Computed values

r²SCAN+rVV10 run on SeO2 in P42/mbc finished: static permittivity behind the polarons = 9.9, mean energy of the longitudinal polar phonons = 66 meV
r2SCAN meta-GGA run on orthorhombic CdBeO₂ (0 1 0) surface in Pna2₁, no. 33 finished: surface energy = 1.02 J/m²
r2SCAN meta-GGA run on tetragonal Sc₄ZrC₄ in I4/m, no. 87 finished: volume = 14.5 Å³ per atom
r²SCAN+U+rVV10 run on triclinic Ba₆Ca₂La₆AgW₆O₃₆ in P-1, no. 2 (remark: the magnetic order is undecided) finished: net moment = 0.02 μB per atom
HSE06 hybrid DFT run on hexagonal W₂Se₃S in P6₃/mmc, no. 194 finished: energy of formation = -0.70 eV per atom
r2SCAN meta-GGA run on hexagonal Be₃TaN₃ (11-20) surface in P-6m2, no. 187 finished: surface energy = 2.72 J/m²
r²SCAN+rVV10 run on Ta5MoTe4 in Cmmm finished: volume = 22.1 Å³ per atom
r²SCAN+rVV10 run on monoclinic Zn₂₆SnTe₂₇ in Cm, no. 8 finished: volume = 28.5 Å³ per atom